{"formula": "Ru", "sg": "P63/mmc", "case": "exchange of a solute Zn atom with a neighboring Ru vacancy, d = 2.64 Å, Δ(x, y, z) = (0.33, 0.67, 0.5) in fractional coordinates", "xc": "RPBE", "remark": "not checked against measurements", "energy barrier Eb [eV]": 0.81}